Simulation summary

## the second transition state in the aqueous cleavage of the Sn-O bond of Sn(CH3)(OH)2-OSn(OH)2CH3 (a cluster model of a tin-oxo resist) by Cl⁻, 3 further explicit waters, etchant at 1 mol/L, a path on which the metal first binds the new group; at this point: Sn-O breaks
B3LYP-D4/C-PCM results
magnitude of the imaginary wavenumber: 76 1/cm

## ZrH<sub>2</sub>Cl<sub>2</sub> + SiH<sub>4</sub> → ZrH<sub>3</sub>Cl + SiH<sub>3</sub>Cl ligand-exchange transition state in the gas phase, singlet-state reaction
ωB97X-D3(BJ) results
magnitude of the imaginary wavenumber: 242 1/cm
additional inter-reactant Zr–Si bond distance: 2.78 Å
MBO of the extra Zr–Si bond between the two reactants: 0.35
additional inter-reactant Zr–H bond distance: 2.26 Å
MBO of the extra Zr–H bond between the two reactants: 0.18
total Hirshfeld charge of the reactant 1 fragment: -0.06 e

## the transition state of the gas-phase protolysis Mo(NH2)2F4 + NH3 → Mo(NH2)3F3 + HF, singlet path
ωB97X-D3(BJ) results
magnitude of the imaginary wavenumber: 212 1/cm
total Hirshfeld charge of the reactant 1 fragment: -0.06 e

## the transition state of the gas-phase insertion SiCl(CH3)3 + SiF2 → CH3SiCl(CH3)SiF2CH3, singlet path
ωB97X-D3(BJ) results
magnitude of the imaginary wavenumber: 310 1/cm
total Hirshfeld charge of the reactant 1 fragment: 0.03 e

## SiH<sub>3</sub>N(CH<sub>3</sub>)<sub>2</sub> + SnCl<sub>4</sub> → SiH<sub>2</sub>ClN(CH<sub>3</sub>)<sub>2</sub> + SnHCl<sub>3</sub> ligand-exchange transition state in the gas phase, singlet-state reaction
ωB97X-D3(BJ) results
magnitude of the imaginary wavenumber: 163 1/cm
total Hirshfeld charge of the reactant 1 fragment: 0.11 e

## transition state of the gas-phase oxidative addition Rh(hfac)(CO)2 + CH3CH2I → Rh(C2H5)(hfac)I(CO)2, singlet path; hfac: hexafluoroacetylacetonate
ωB97X-D3(BJ) results
magnitude of the imaginary wavenumber: 350 1/cm
total Hirshfeld charge of the reactant 1 fragment: -0.12 e

## transition state for protolytic elimination of HCl from SnCl4 + (CH3)2NNH2 to form Sn(CH3N(CH3)NH)Cl3 in the gas phase, along the singlet reaction coordinate
ωB97X-D3(BJ) results
magnitude of the imaginary wavenumber: 498 1/cm
total Hirshfeld charge of the reactant 1 fragment: -0.17 e

## the transition state of the gas-phase addition WO2Cl2 + SiCl(CH3)3 → WO(Si(CH3)3(O))Cl3, singlet path
ωB97X-D3(BJ) results
magnitude of the imaginary wavenumber: 184 1/cm
total Hirshfeld charge of the reactant 1 fragment: -0.11 e

## transition state for the gas-phase abstraction reaction B(CH<sub>3</sub>)<sub>3</sub> + Br → B(CH<sub>2</sub>)(CH<sub>3</sub>)<sub>2</sub> + HBr, doublet PES
ωB97X-D3(BJ) results
magnitude of the imaginary wavenumber: 253 1/cm
total Hirshfeld charge of the reactant 1 fragment: 0.14 e
net unpaired spin population on the atoms from the first reactant: 0.78

## first transition state in the aqueous cleavage of the Sn-O bond of Sn(OH)3-OSn(OH)2CH3 (a cluster model of a tin-oxo resist) by H2O2 (keeping its O-O bond), 3 further explicit waters, etchant at 1 mol/L, a path on which the metal first binds the new group; at this point: Sn-O forms
B3LYP-D4/C-PCM results
magnitude of the imaginary wavenumber: 72 1/cm

## transition state of the gas-phase ligand exchange Mo((CH3)3CN)2Cl2 + AlH3 → MoH((CH3)3CN)2Cl + AlH2Cl, singlet PES, step 2/2
ωB97X-D3(BJ) results
magnitude of the imaginary wavenumber: 171 1/cm
additional inter-reactant Mo–Al bond distance: 2.80 Å
MBO of the extra Mo–Al bond between the two reactants: 0.28
additional inter-reactant N–Al bond distance: 2.53 Å
MBO of the extra N–Al bond between the two reactants: 0.21
total Hirshfeld charge of the reactant 1 fragment: 0.08 e

## transition state of the gas-phase protolysis SiH(N(CH3)2)3 + CH3SH → Si(N(CH3)2)3(SCH3) + H2, singlet-state reaction
ωB97X-D3(BJ) results
magnitude of the imaginary wavenumber: 894 1/cm
additional inter-reactant Si–H bond distance: 1.86 Å
MBO of the extra Si–H bond between the two reactants: 0.17
total Hirshfeld charge of the reactant 1 fragment: 0.12 e

## the transition state of the gas-phase ligand exchange SiCl(CH3)3 + SiCl(CH3)3 → SiCl2(CH3)2 + Si(CH3)4, singlet path, step 1 of 2
ωB97X-D3(BJ) results
magnitude of the imaginary wavenumber: 165 1/cm
additional inter-reactant H–Si bond distance: 1.91 Å
MBO of the extra H–Si bond between the two reactants: 0.17
additional inter-reactant H–Cl bond distance: 1.98 Å
MBO of the extra H–Cl bond between the two reactants: 0.20
total Hirshfeld charge of the reactant 1 fragment: 0.13 e

## transition state of the gas-phase protolysis MoH2(EtCp)2 + HCOOH → MoH2(EtCp)(HCOO) + EtCpH, singlet path; EtCpH: 1-ethylcyclopentadiene
ωB97X-D3(BJ) results
magnitude of the imaginary wavenumber: 233 1/cm
total Hirshfeld charge of the reactant 1 fragment: 0.54 e